Formula & Space group & Theory & DOS within ~0.4 eV of E_F [states/eV per atom] \\
\hline
AlNb₃C₂ & No. 194 & PBEsol+SOC & 0.302 \\